Calculated properties

1. near-interface Ga dangling bond with three N back-bonds at SiO2 on both polar faces of Al0.25Ga0.75N, 0.6 Å into the Al0.25Ga0.75N from interface 1, the metal face, (0001), of Al0.25Ga0.75N against SiO2, total charge 0, reaction: among the atoms of Ga• + H2S, a step that breaks Ga-O and S-H and forms Al-S, Ga-O and O-H: HISS (remark: one path at one site in one model; a more direct path may be much lower; more than one step, with one saddle converged; not checked against measurements) relative energy of the transition state (zero: separated neutral dangling bond and H2S gas molecule) 1.01 eV
2. Si₂Ge≡Ge• centre near the SiO2/relaxed Si0.5Ge0.5(001) interface, 0.9 Å into the Si0.5Ge0.5 from interface 1, total charge 0, reaction: Ge• + H2S → Ge-SH + H: r2SCAN+rVV10 (remark: one path at one site in one model; the released atom ends up bonded, not free; the top is that of the reactants' approach, before the bond breaks; r2SCAN's zero-point terms may not suit the hybrids; not checked against measurements) relative energy of the transition state (zero: separated neutral dangling bond and H2S gas molecule) 0.60 eV